At the HISS level, O on As's site in zinc-blende AlAs (F-43m) (net spin 0 μB at charge +1 and 1 μB at charge 0) (remark: this method missed its lab check) shows a (+/0) defect level above the top of the valence band of 1.66 eV and a (+/0) defect level below the bottom of the conduction band of 0.72 eV.
At the r2SCAN meta-GGA level, interstitially incorporated Ti in amorphous Al$_{2}$O$_{3}$ (ensemble mean over amorphous models, lowest-energy site in each) (remark: not checked against measurements; a learned potential made the glass) shows a (4+/3+) defect level above the top of the valence band of 1.23 eV and a (3+/2+) defect level above the top of the valence band of 2.81 eV.
At the r2SCAN with HSE06 band edges level, the Si$_{Pb}$ defect in orthorhombic perovskite lead zirconate (Pbam) (at the 4g position with 4 O nearest neighbors at 2.50 Å on average) (remark: a lower state may be missing; the host's gap is unsure) shows a (2+/0) defect level above the top of the valence band of 2.97 eV and a (2+/0) defect level below the bottom of the conduction band of 0.88 eV.
According to DD-r2SCAN, F on O's site next to Y on Hf's site in monoclinic HfO2 (P21/c) (in its lowest form at each charge) (remark: not checked against measurements) has a (0/-) defect level above the top of the valence band of 6.20 eV, a pressure coefficient of the energy separation from the VBM up to the (0/-1) level of 24 meV/GPa and a pressure coefficient of E$_{C}$ − ε(0/-1) of -16 meV/GPa.